Computed values

With HSE06@PBE, we obtain for a sheet of B2CSe (R3m) (3 layers) a calculated band-gap energy of 1.1 eV.